unsupported (111) nanosheet comprising 6 cationic layers of orthorhombic Pca21-Hf0.5Zr0.5O2, polar c axis, layer-by-layer Hf/Zr ordering, OH⁻ and H⁺ adsorbed on the positive and negative faces respectively, each at 1 per 45 Å² by LDA on r2SCAN+rVV10 geometries (remark: not checked against measurements; sensitive to the arrangement of H) -> vacuum level of the positively polarized surface relative to the negatively polarized surface 0.58 eV
otherwise clean Si(001)-(2×1) with rebonded SB step edges, reaction CH3* + H* → CH4(g) (recombinative desorption) at two neighbouring rebonded atoms at a step's foot (Si-CH3 and Si-H), 4.73 nm² surface cell by rev-vdW-DF2//r2SCAN+rVV10 (remark: not checked against measurements; a structure isn't fully relaxed; its electronic state is in doubt; other bonds change too; the steps were kept buckled, though a level form with spins is lower in some methods) -> reaction energy including product desorption 1.79 eV, pre-desorption reaction energy (to adsorbed products) 1.62 eV
PtHg (P4/mmm), r2SCAN structure by r2SCAN + Boltzmann transport with a constant mean free path (remark: this method missed its lab check; the mean Hall coefficient's sign depends on the scattering that is assumed; the bands' parts of the mean Hall coefficient nearly cancel, so unequal scattering could change even its sign) -> weak-field ordinary Hall coefficient at 295 K with the magnetic field along the a axis -0.441 ×10⁻¹⁰ m³/C, ordinary weak-field Hall coefficient at 295 K with the field along the c axis (negative for electron-like carriers) 2.60 ×10⁻¹⁰ m³/C, low-field ordinary Hall constant at 295 K, averaged over field directions (positive if hole-like) 0.574 ×10⁻¹⁰ m³/C
the gas-phase dissociation MeNO2 → NO2 + CH3, parent molecule: nitromethane by B2GP-PLYP-D3(BJ)//ωB97X-D3(BJ) (remark: not checked against measurements) -> bond dissociation energy at 0 K 2.42 eV
gaseous PdCl2⁻, doublet, anion of: palladium dichloride by ωB97X-D3(BJ) -> zero-point energy 0.049 eV
β-Si3N4(0001) (NH2: 6.0 nm⁻², NH: 6.0 nm⁻²), band of the twist of NH2 bonded to Hf and Si (one mode per cell) at the reacting site after the step N-H* + Hf(NEtMe)4 → N-Hf(NEtMe)3* + HNEtMe, cell area 1.5 nm² by r2SCAN+rVV10 (remark: not checked against measurements; the product may have lower forms) -> surface-normal component of the infrared intensity per cell 3.5 km/mol
gas-phase oxidative addition Rh(C2H4)2(acac) + NH3 → RhH(C2H4)2(acac)(NH2), acac: acetylacetonate by ωB97X-D3(BJ) -> Hirshfeld charge on Rh in the product 0.44 e
clean (110) surface of molybdenum, reaction [C4H9S]* + SiH2(NEt2)2 → NEt2* + [C4H9S]SiH2(NEt2) (SiH2(NEt2)2 = bis(diethylamino)silane) at a full inhibitor layer of butanethiol (bound by BuSH → C4H9S* + ½ H2; 5.9 per nm²), 1.54 nm² slab cell, gas phase at 10 Pa by transition-state theory on rev-vdW-DF2//r2SCAN+rVV10 (remark: not checked against measurements; a structure isn't fully relaxed; from a constrained structure, not a true saddle; the final products' energy is unknown; with estimated vibrations) -> log10 of the net turnover frequency in s⁻¹ at 150 °C, neglecting competing reactions -87.4, log10 of the net turnover frequency in s⁻¹ at 250 °C, neglecting competing reactions -71.4, log10 of the net turnover frequency in s⁻¹ at 350 °C, neglecting competing reactions -60.4
monoclinic (P21/c) HfO2 with La on 18.8% of the cation sites and compensating vacancies on 4.69% of the O sites, stress-free, one quasi-random Hf26La6O61 cell by HSE06 (remark: not checked against measurements) -> average ion-clamped dielectric constant ε∞ 4.16
gas-phase reaction Al(triaz)3 → Al(triaz)2 + triaz, triaz: 1,3-diisopropyltriazenido by a collision-limit estimate on ωB97M-V//PBE0-D3(BJ) (remark: not checked against measurements) -> upper limit of log10 k∞ (k∞ in s⁻¹) at 200 °C -26.9, upper limit of log10 k∞ (k∞ in s⁻¹) at 300 °C -18.1, upper limit of log10 k∞ (k∞ in s⁻¹) at 400 °C -12.0
NTi (Fm-3m), solute Si atoms, rich limits from the elemental reference phases or the onset of spontaneous vacancy formation, neglecting secondary compound phases by PBEsol on r2SCAN geometries (remark: not checked against measurements) -> activation energy for interstitial diffusion at equilibrium under Ti-rich conditions, referenced to the most stable site 7.92 eV, activation energy for interstitial diffusion at equilibrium under N-rich conditions, referenced to the most stable site 10.46 eV
reaction AlH(CH3)2* → Al(CH3)2* + H* on Al-terminated θ-CuAl2(001) precovered with 2.2 acac per nm², 1.83 nm² cell, acac: acetylacetonate by r2SCAN+rVV10//rev-vdW-DF2 (remark: the same calculation in rev-vdW-DF2 missed its lab check on clean surfaces' barriers; the layer has a lower arrangement that the search missed; the surface itself rearranges; counts from the reactant's rearranged layer; the clean surface's cell may differ in width) -> ETS(covered) − ETS(clean), both relative to the gas phase -0.10 eV
initially clean Al(110) after adsorption of 17.8 F atoms per nm², 0.90 nm² surface cell by r2SCAN+rVV10 (remark: a rebuilt layer, which a real surface needn't reach) -> broken back-bond count per simulation cell 36
oxygen vacancy in TiN(001)/a-ZrO2/TiN(001) stack with 5.2 extra O atoms per nm², 2.0 Å from the outermost atomic plane of the electrode at interface 2, coordinated by 1 Ti and 2 Zr, 8.6×10¹³ cm⁻² by HSE06 (remark: one site in one model; the defect moves or rebonds away from this site; includes another atom's leaving its site) -> number of electrons transferred from the defect to the electrode (Bader) 1.05
[VCl5(H2O)] + Cl⁻ = [VCl6]⁻ + H2O in water by DLPNO-CCSD(T)/CBS//B3LYP-D4 plus ωB97M-V/SMD solvation with no outer waters (remark: the same calculation in ωB97M-V/SMD missed its lab check; the method's mean absolute error on like measurements is 9.5 log units; a large T1 diagnostic) -> binding constant expressed as log10 K at 25 °C 7.4
Si2Ti (Fddd), Si-rich by 0.2 at.%, a < b < c by RPBE + transition-state theory with r2SCAN vibrations (remark: the same calculation in r2SCAN missed its lab check on diffusion in compounds; leaves out a mechanism that could be faster; a lower path may exist) -> activation energy for net-transport (not tracer) diffusion of Ti along the a axis at 300 °C 4.00 eV, log10 D_Ti (cm²/s) at 100 °C, ∥ a, net transport, not tracer -56.6, log10 D_Ti (cm²/s) at 300 °C, ∥ a, net transport, not tracer -37.7, log10 D_Ti (cm²/s) at 400 °C, ∥ a, net transport, not tracer -32.5
a regular O atom near the interface of amorphous SiO2 on β-Ga2O3(-201), 1.3 Å into the amorphous SiO2 from interface 2, total charge +1, reaction: among the atoms of O-H, a step that breaks Ga-O, Ga-O and O-H and forms O-H by r2SCAN (remark: one path at one site in one model; the products have a lower arrangement; not checked against measurements) -> reaction energy, ΔE 0.65 eV
zinc-blende BP (F-43m), O_{P}, charge 0, 1 unpaired e⁻, defect conc. 1E20/cm³ by r2SCAN + T-matrix and Boltzmann transport (remark: this method missed its lab check; leaves out scattering by the defect's spin or reorientation) -> κL reduction at 300 K 49 %, thermal resistivity increment ΔW (300 K) 2.0 m K/kW
(2×2)-O_hcp/Ru(0001) at θ_O = 0.25, O atom (bonded to C, and to Ru of the surface) of intact adsorbed benzaldehyde, coverage 0.99 × 10¹⁴ cm⁻² by RPBE ΔSCF on r2SCAN+rVV10 geometries (remark: not checked against measurements; a bond of the surface opens) -> core-level O 1s binding-energy shift (relative to O bonded to C in gaseous benzaldehyde, after adding the adsorbate-free surface's work function) -1.92 eV
MoSi2N4/MoSi2N4 bilayer at 0° twist in AbBcBbA BcCaCcB registry, registry given bottom first, anions in caps by HSE06 on r2SCAN+rVV10 geometries (remark: not checked against measurements) -> calculated band gap Eg 2.25 eV
amorphous SiO2 with 4.1×10¹⁴ OH/cm², dichlorobis(cyclopentadienyl)hafnium adsorbed on a full inhibitor layer of (dimethylamino)trimethylsilane (bound by SiMe3(NMe2) + H* → SiC3H9* + C2H7N; 2.8 per nm²), less one molecule per cell,, 1.45 nm² slab cell, gas phase at 10 Pa by transition-state theory on ωB97M-V//r2SCAN+rVV10 (remark: not checked against measurements; one patch of a glass that a learned potential made; the slab has a lower form; with estimated vibrations) -> common logarithm of the fraction of sites occupied by the intact molecule at equilibrium at 250 °C, disregarding reactions -5.2
reaction Al(CH3CH(CH2)CH3)(Me-amd)* → Al(Me-amd)* + CH3CH(CH2)CH3* on Al-terminated RuAl(100), Me-amd: N,N'-dimethylacetamidinate by harmonic transition-state theory on RPBE//rev-vdW-DF2 (remark: the barrier may be far too high, as the path may not begin at the reactant's lowest pose) -> log10(kf/s⁻¹) at 200 °C 0.7, log10(kf/s⁻¹) at 300 °C 3.1, log10(kf/s⁻¹) at 400 °C 4.7, log₁₀(k_−1/s⁻¹), reverse step, per site with θ = 1 for each reacting adsorbate, T = 300 °C 5.6
bare NiSi (010) substrate (Pnma axes, b < a, c), surface Ni atom (bonded to 4 Si, and to C and Mo of the adsorbate; 0.1 Å above the adsorbate-free surface's top heavy atom) beside intact adsorbed Mo(CO)6, coverage 0.89 × 10¹⁴ cm⁻² by r2SCAN ΔSCF on r2SCAN+rVV10 geometries (remark: its lab check passed, but had no case like this; the thin slab distorts; the surface is metastable, as it has a lower form; at best metastable, as a reacted form is lower; a bond of the surface opens) -> Ni 2p3/2 core-level shift with respect to the substrate line -0.58 eV, Ni 2p3/2 initial-state shift vs. the substrate line -0.53 eV, core-hole screening contribution to the Ni 2p3/2 BE shift relative to the substrate signal -0.05 eV
carbon-depositing step CCHCHC(C)O* → CCHCHCO* + C* on the (211) face of iridium by harmonic transition-state theory on r2SCAN+rVV10//rev-vdW-DF2 (remark: the same calculation in rev-vdW-DF2 missed its lab check on barriers; the barrier may be far too high, as the path may not begin at the reactant's lowest pose) -> log10(kf/s⁻¹) at 200 °C -4.6, log10(kf/s⁻¹) at 300 °C -1.3, log10(kf/s⁻¹) at 400 °C 1.0, log₁₀(k_−1/s⁻¹), reverse step, per site with θ = 1 for each reacting adsorbate, T = 300 °C -2.9